DFT results

FeAl$_6$ (100) [Cmcm] on a LiB$_3$O$_5$ (100) [Pna2$_1$] substrate | r2SCAN+rVV10 (remark: this method failed a lab check: work of separation) | work of separation 0.732 J m-2
AlInP$_2$ (001) [P$\bar{4}$m2] [zincblende (100)] on a CoAsS (010) [Pca2$_1$] substrate | r2SCAN+rVV10 | work of separation 0.984 J m-2 | closest atomic contact across the interface 2.59 Å | interface dipole (ID) -0.809 eV
Ag (100) [Fm$\bar{3}$m] on a NaCl (100) [Fm$\bar{3}$m] substrate | r2SCAN+rVV10 | closest atomic contact across the interface 2.88 Å | interface dipole (ID) 0.990 eV
AlN (11$\bar{2}$0) [P6$_3$mc] on a GaP (110) [F$\bar{4}$3m] substrate | r2SCAN+rVV10 | work of separation 1.18 J m-2 | closest atomic contact across the interface 1.82 Å | interface dipole (ID) -1.00 eV
orthorhombic Ba$_4$P$_2$O (Cmce) | HSE06 | theoretical minimum direct band gap 1.59 eV | theoretical band gap including spin-orbit coupling 1.59 eV
Ru (0001)–HfO$_2$ (210) (polar orthorhombic hafnia structure) interface | r2SCAN+rVV10 (remark: this method failed a lab check: a work of adhesion's change between two substrates) | work of separation 1.65 J m-2 | W$_{adh}$ (upper limit 2 × metal surface energy) 1.65 J m-2 | Young's contact angle 119 °
Al(001) on Al2O3(100) (β-gallia structure) | r2SCAN+rVV10 with HSE06 band edges | electron injection barrier 3.22 eV; vs lab value: Al on Al2O3: Schottky barrier for electrons = 1.92 eV (film, glow-discharge-grown oxide in Al-Al2O3-Al junction, higher-barrier interface, photoemission)
Ru (10$\bar{1}$0) [P6$_3$/mmc] on a NaYS$_2$ (10$\bar{1}$4) [R$\bar{3}$m] substrate, coincidence cell 2 | r2SCAN+rVV10 | closest atomic contact across the interface 2.45 Å | interface dipole (ID) 1.65 eV
R-3m KNdTe2(0001) on P63/mmc BN(0001) | r2SCAN+rVV10 | work of separation 0.204 J m-2 | closest atomic contact across the interface 3.12 Å | interface dipole (ID) -0.0771 eV
I4mm BaSrTi2O6(110) [perovskite (100)] on I-4 Cu2ZnSnS4(100) | r2SCAN+rVV10 | closest atomic contact across the interface 3.02 Å
La$_2$O$_3$ (110) [Ia$\bar{3}$]/SnO$_2$ (100) [P4$_2$/mnm] interface | r2SCAN+rVV10 with HSE06 band edges | valence-band offset (La$_2$O$_3$ minus SnO$_2$) 2.22 eV | conduction-band offset (La$_2$O$_3$ minus SnO$_2$) 4.27 eV
Hf$_2$Te (001) [C2/m] on an Al (110) [Fm$\bar{3}$m] substrate | r2SCAN+rVV10 | work of separation 1.11 J m-2 | closest atomic contact across the interface 2.70 Å | V$_{CPD}$ -0.649 eV
RhTe (10$\bar{1}$0) [P6$_3$/mmc] on a BaTiO$_3$ (11$\bar{2}$0) [R3m] substrate | r2SCAN+rVV10 (remark: this method failed a lab check: work of separation) | work of separation 0.548 J m-2
PbTe (100) [Fm$\bar{3}$m]/ZnWO$_4$ (111) [P2/c] interface | r2SCAN+rVV10 with HSE06 band edges | valence-band offset (PbTe minus ZnWO$_4$) 3.05 eV | conduction-band offset (PbTe minus ZnWO$_4$) -0.914 eV
RbTmO$_2$ (10$\bar{1}$4) [R$\bar{3}$m]/LaAlO$_3$ (110) [Pm$\bar{3}$m] interface | r2SCAN+rVV10 with HSE06 band edges (remark: 4f levels left out) | valence-band offset (RbTmO$_2$ minus LaAlO$_3$) 0.309 eV | conduction-band offset (RbTmO$_2$ minus LaAlO$_3$) 0.557 eV
cubic Zr$_2$La$_2$O$_7$ (Fd$\bar{3}$m) | an optimally tuned hybrid with spin-orbit coupling | theoretical electronic band gap 6.2 eV